Simulation summary

Compound & Case & Method & Remark & Removal energy at the easiest site found, with any ligands taken from the surface [eV] \\
\hline
Br adsorbed on clean Ir(100), coverage 10.2 nm⁻² & removal of one surface atom as IrBr(g), 1.18 nm² slab cell & rev-vdW-DF2//r2SCAN+rVV10 & not checked against measurements; an upper bound & 6.90 \\
O adsorbed on clean Nb(110), coverage 19.6 nm⁻² & removal of one surface atom as Nb(g), 0.92 nm² slab cell & r2SCAN+rVV10 & not checked against measurements; a rebuilt layer, which a real surface needn't reach; an upper bound & 8.15 \\
initially uncovered monoclinic-phase WO3 (001) facet following adsorption of 2.8 HBr per square nanometre & removal of one surface atom as H2O(g), 1.08 nm² slab cell & rev-vdW-DF2//r2SCAN+rVV10 & not checked against measurements; an upper bound & 1.09 \\
clean GaAs(110) surface after uptake of 17.7 O atoms/nm² & removal of one surface atom as GaO(g), 1.35 nm² slab cell & RPBE//r2SCAN+rVV10 & not checked against measurements; a rebuilt layer, which a real surface needn't reach; an upper bound & 5.04 \\
4H-SiC(000-1), with one H on each top C atom, after replacing 6.1 H per nm² by Br & removal of one surface atom as SiBr4(g), 0.98 nm² cell & rev-vdW-DF2//r2SCAN+rVV10 & not checked against measurements; an upper bound; on the hexagonally stacked one of this polytype's two terraces & 3.94 \\
initially bare Ge(100), with buckled dimers (p(2×2)), after adsorbing 3.1 S per nm² & removal of one surface atom as Ge(g), 1.28 nm² cell & rev-vdW-DF2//r2SCAN+rVV10 & not checked against measurements; a rebuilt layer, which a real surface needn't reach; an upper bound & 4.59 \\
clean TiN(100) surface after uptake of 11.2 S atoms/nm² & removal of one surface atom as Ti(g), 0.71 nm² slab cell & rev-vdW-DF2//r2SCAN+rVV10 & not checked against measurements; a rebuilt layer, which a real surface needn't reach; an upper bound & 10.68 \\
N adsorbed on clean W(110), coverage 1.2 nm⁻² & removal of one surface atom as W(g), 0.85 nm² slab cell & rev-vdW-DF2//r2SCAN+rVV10 & not checked against measurements; an upper bound & 9.82 \\
AlN(0001) surface precovered with 3/4 ML OH and 1/4 ML H2O atop Al, with 2.0 HCl per nm² then adsorbed & removal of one surface atom as NH3(g), 1.00 nm² slab cell & RPBE//r2SCAN+rVV10 & not checked against measurements; a rebuilt layer, which a real surface needn't reach; an upper bound; the polar slab has an unscreened field; the starting surface has a lower form & 2.15 \\
C54-type TiSi2(001), clean and reconstructed, after I adsorption at 11.5 nm⁻² & removal of one surface atom as TiI4(g), 1.57 nm² slab cell & RPBE//r2SCAN+rVV10 & not checked against measurements; a rebuilt layer, which a real surface needn't reach; an upper bound & -1.40 \\
Si(111) terminated with 1 ML F (one per top Si atom) and carrying an extra 6.9 F/nm² & removal of one surface atom as SiF4(g), 1.15 nm² slab cell & r2SCAN+rVV10 & not checked against measurements; a rebuilt layer, which a real surface needn't reach; an upper bound & 1.06 \\
Cl adsorbed on clean Ta(110), coverage 6.5 nm⁻² & removal of one surface atom as TaCl3(g), 0.92 nm² slab cell & rev-vdW-DF2//r2SCAN+rVV10 & not checked against measurements; an upper bound & 8.55 \\
otherwise bare amorphous Al2O3 slab carrying 2.7 adsorbed HBr per nm² & removal of one surface atom as H2O(g), 1.11 nm² slab cell & r2SCAN+rVV10 & not checked against measurements; a rebuilt layer, which a real surface needn't reach; an upper bound; one patch of a glass that a learned potential made & 2.54 \\
initially bare diamond(100), with symmetric dimers (2×1), after adsorbing 11.9 HF per nm² & removal of one surface atom as CF4(g), 1.01 nm² slab cell & HSE06//r2SCAN+rVV10 & not checked against measurements; an upper bound; r2SCAN+rVV10's magnetism here may be an artefact & 6.17 \\
clean ZrN(100) surface after uptake of 19.1 F atoms/nm² & removal of one surface atom as ZrF(g), 0.84 nm² slab cell & r2SCAN+rVV10 & not checked against measurements; a rebuilt layer, which a real surface needn't reach; an upper bound; the slab may be too thin & 9.92 \\
HCl-covered tetragonal SrTiO3(001), TiO2-terminated, at 14.9 HCl per nm², starting from the bare surface & removal of one surface atom as H2O(g), 1.21 nm² slab cell & r2SCAN+rVV10 & not checked against measurements; a rebuilt layer, which a real surface needn't reach; an upper bound & 0.98 \\
originally adsorbate-free β-Si3N4(10-10) following uptake of 6.0 H atoms nm⁻² & removal of one surface atom as NH3(g), 1.32 nm² slab cell & rev-vdW-DF2//r2SCAN+rVV10 & not checked against measurements; a rebuilt layer, which a real surface needn't reach; an upper bound & 4.61 \\
initially bare amorphous InGaZnO4, after adsorbing 3.4 HCl per nm² & removal of one surface atom as H2O(g), 1.16 nm² cell & HSE06//r2SCAN+rVV10 & not checked against measurements; a rebuilt layer, which a real surface needn't reach; an upper bound; one patch of a glass that a learned potential made & 1.63 \\
α-cristobalite SiO2(101) with 4.9 F per nm², after replacing 1.8 O per nm² by 2 F each & removal of one surface atom as SiF4(g), 1.63 nm² cell & rev-vdW-DF2//r2SCAN+rVV10 & not checked against measurements; an upper bound & 1.99 \\
CoSi2(111) (Si/Co/Si trilayer termination) + 8.2 O/nm² (adsorbed on the bare surface) & removal of one surface atom as CoO(g), 1.10 nm² slab cell & r2SCAN+rVV10 & not checked against measurements; a rebuilt layer, which a real surface needn't reach; an upper bound & 8.07 \\
initially bare Mo(211), after adsorbing 8.3 Br per nm² & removal of one surface atom as Mo(g), 0.97 nm² cell & RPBE//r2SCAN+rVV10 & not checked against measurements; an upper bound & 6.48 \\
restructured fluorinated hexagonal La2O3(0001) bearing F, with 1.7 O per nm² each replaced by 2 F & removal of one surface atom as LaF3(g), 1.20 nm² slab cell & RPBE//r2SCAN+rVV10 & not checked against measurements; an upper bound & 2.40 \\
I adsorbed on clean Ru(10-10), coverage 4.4 nm⁻² & removal of one surface atom as RuI3(g), 0.92 nm² slab cell & rev-vdW-DF2//r2SCAN+rVV10 & not checked against measurements; an upper bound; r2SCAN+rVV10's magnetism here may be an artefact & 10.59 \\
GaN(0001) having three Ga–NH2 and one Ga–NH3 per four top-layer Ga atoms, with 5.7 Ga–NH2 per nm² then converted to Ga–Cl & removal of one surface atom as GaCl3(g), 1.05 nm² slab cell & HSE06//r2SCAN+rVV10 & not checked against measurements; an upper bound; the polar slab has an unscreened field & 5.01 \\